Computed values

* glassy Ga2O3, O atom (bonded to 3 Ga; 2.69 Å from the defect) at interstitial H (charge -1; as H on metal; nearest metals Ga at 1.5 Å, Ga at 2.5 Å, Ga at 2.8 Å, Ga at 3.2 Å and Ga at 3.4 Å): r²SCAN (remark: such values missed their lab check; a learned potential made the glass; usually not the lowest form at this charge) C_Q (e²qQ/h) of ¹⁷O 5.27 MHz, η (EFG) 0.39
* amorphous oxide with a metal composition of In:Ga:Zn = 3:2:1, O atom (bonded to 1 Ga and 2 Zn at 1.82 to 1.93 Å), no defects, quench #4: r²SCAN with semicore states (remark: such values missed their lab check; a learned potential made the glass) C_Q (e²qQ/h) of ¹⁷O -3.87 MHz
* amorphous indium gallium oxide with an atomic In:Ga ratio of 1:2, O atom (bonded to 2 In and 2 Ga; to 2 In and 1 Ga without the defect; 2.61 Å from the defect) at interstitial H (charge -1; as H on metal; nearest metals In at 1.8 Å, Ga at 1.9 Å, Ga at 2.6 Å, In at 2.7 Å and Ga at 3.2 Å): HSE06 on r²SCAN geometries (remark: such values missed their lab check; a learned potential made the glass; usually not the lowest form at this charge) C_Q (e²qQ/h) of ¹⁷O 3.15 MHz
* amorphous indium zinc oxide with an atomic In:Zn ratio of 1:1, O atom (neighbours Zn at 1.89 Å (which has 3 O), Zn at 1.99 Å (4 O), Zn at 2.10 Å (6 O), In at 2.19 Å (6 O); 2.65 Å from the defect) at an O vacancy (charge 0; the missing O was bonded to 1 In and 3 Zn; nearest metals In at 1.9 Å, Zn at 2.0 Å, Zn at 2.3 Å, Zn at 2.4 Å and In at 2.9 Å): LAK on r²SCAN geometries (remark: such values missed their lab check; a learned potential made the glass; it may ionize in a larger cell; the sign means little, as η is near 1) C_Q (e²qQ/h) of ¹⁷O 2.75 MHz, η (EFG) 0.86
* amorphous indium zinc oxide with an atomic In:Zn ratio of 1:3, O atom (bonded to 1 In and 3 Zn; 3.53 Å from the defect) at interstitial H (charge -1; as H on metal; nearest metals Zn at 1.6 Å, In at 1.9 Å, Zn at 2.7 Å, Zn at 3.0 Å and Zn at 3.1 Å): LAK on r²SCAN geometries (remark: such values missed their lab check; a learned potential made the glass; usually not the lowest form at this charge) C_Q (e²qQ/h) of ¹⁷O -1.87 MHz
* amorphous In-Ga oxide (In:Ga = 3:1), O atom (bonded to 2 In and 1 Ga at 2.04 to 2.22 Å), defect-free, quenched sample 8: LAK on r²SCAN geometries (remark: such values missed their lab check; a learned potential made the glass) C_Q (e²qQ/h) of ¹⁷O 4.70 MHz
* amorphous oxide with a metal composition of In:Ga:Zn = 1:1:4, O atom (bonded to 1 In, 1 Ga and 2 Zn; 3.05 Å from the defect) at an O vacancy holding two H (charge +2; as one H on metal and a hydroxyl; the missing O was bonded to 2 In and 2 Zn; nearest metals In at 1.9 Å, Zn at 2.1 Å, Zn at 2.2 Å, Ga at 3.1 Å and In at 3.2 Å): LAK on r²SCAN geometries (remark: such values missed their lab check; a learned potential made the glass) C_Q (e²qQ/h) of ¹⁷O 3.06 MHz
* amorphous oxide with a metal composition of In:Ga:Zn = 1:4:1, O atom (bonded to 2 Ga and 1 Zn at 1.83 to 1.94 Å), no defects, quench #6: LAK on r²SCAN geometries (remark: such values missed their lab check; a learned potential made the glass) C_Q (e²qQ/h) of ¹⁷O 4.51 MHz
* amorphous Ga-Zn oxide (Ga:Zn = 1:2), O atom (bonded to 1 Ga and 3 Zn; 2.89 Å from the defect) at interstitial H (charge +1; as a hydroxyl; nearest metals Ga at 2.5 Å, Zn at 2.6 Å, Zn at 2.7 Å, Ga at 2.8 Å and Zn at 3.0 Å): LAK on r²SCAN geometries (remark: such values missed their lab check; a learned potential made the glass; includes a lasting rearrangement of the glass) C_Q (e²qQ/h) of ¹⁷O 1.26 MHz
* amorphous indium zinc oxide with an atomic In:Zn ratio of 5:1, O atom (bonded to 2 In and 1 Zn; 3.86 Å from the defect) at an O vacancy (charge +2; the missing O was bonded to 3 In; nearest metals In at 1.9 Å, In at 2.0 Å, In at 2.2 Å, In at 3.7 Å and In at 3.9 Å): HSE06 on r²SCAN geometries (remark: such values missed their lab check; a learned potential made the glass) C_Q (e²qQ/h) of ¹⁷O 4.99 MHz
* amorphous In-Ga-Zn oxide (In:Ga:Zn = 5:1:6), O atom (bonded to 3 In and 1 Ga; 3.50 Å from the defect) at interstitial H (charge -1; as a hydroxyl; nearest metals Zn at 2.6 Å, In at 2.7 Å, Ga at 2.8 Å, In at 2.9 Å and In at 2.9 Å): HSE06 on r²SCAN geometries (remark: such values missed their lab check; a learned potential made the glass; it may ionize in a larger cell; metals trap two of the electrons, and in HSE06 such forms are almost never as stable as charge +1) C_Q (e²qQ/h) of ¹⁷O 3.72 MHz
* amorphous In-Zn oxide (In:Zn = 2:1), O atom (bonded to 3 In; 2.80 Å from the defect) at an O vacancy holding one H (charge +1; as H on metal; the missing O was bonded to 2 In and 2 Zn; nearest metals Zn at 2.2 Å, Zn at 2.3 Å, In at 2.3 Å, In at 2.6 Å and In at 3.0 Å): HSE06 on r²SCAN geometries (remark: such values missed their lab check; a learned potential made the glass) C_Q (e²qQ/h) of ¹⁷O 5.84 MHz
* amorphous In-Zn oxide (In:Zn = 1:5), O atom (neighbours Zn at 1.89 Å (which has 3 O), Zn at 1.89 Å (4 O), Zn at 1.90 Å (4 O); 3.46 Å from the defect) at an O vacancy with one H 2.2 Å away (charge -1; as H on metal; the missing O was bonded to 4 Zn; the metals nearest to the vacant site are Zn at 1.6 Å, Zn at 1.6 Å, Zn at 1.9 Å, Zn at 2.3 Å and Zn at 3.4 Å): LAK on r²SCAN geometries (remark: such values missed their lab check; a learned potential made the glass; it may ionize in a larger cell; metals trap two of the electrons, and in HSE06 such forms are almost never as stable as charge +1) C_Q (e²qQ/h) of ¹⁷O 3.93 MHz, η (EFG) 0.36
* amorphous indium gallium oxide with an atomic In:Ga ratio of 2:1, O atom (bonded to 2 In and 2 Ga at 1.98 to 2.27 Å), no defects, quench #6: r²SCAN with semicore states (remark: such values missed their lab check; a learned potential made the glass) C_Q (e²qQ/h) of ¹⁷O 1.95 MHz
* glassy InGaZnO4, O atom (bonded to 2 In and 2 Ga; 2.80 Å from the defect) at an O vacancy with one H 4.1 Å away (charge -1; as H on metal; the missing O was bonded to 2 Ga and 1 Zn; the metals nearest to the vacant site are In at 2.0 Å, In at 2.1 Å, In at 2.4 Å, Ga at 2.8 Å and Ga at 3.5 Å): LAK on r²SCAN geometries (remark: such values missed their lab check; a learned potential made the glass; it may ionize in a larger cell; metals trap two of the electrons, and in HSE06 such forms are almost never as stable as charge +1) C_Q (e²qQ/h) of ¹⁷O -2.01 MHz
* amorphous gallium zinc oxide with an atomic Ga:Zn ratio of 5:1, O atom (bonded to 3 Ga; 2.47 Å from the defect) at interstitial H (charge -1; as H on metal; nearest metals Ga at 1.6 Å, Ga at 2.1 Å, Ga at 2.5 Å, Ga at 3.0 Å and Ga at 3.7 Å): r²SCAN (remark: such values missed their lab check; a learned potential made the glass; usually not the lowest form at this charge; includes a lasting rearrangement of the glass) C_Q (e²qQ/h) of ¹⁷O 5.77 MHz, η (EFG) 0.17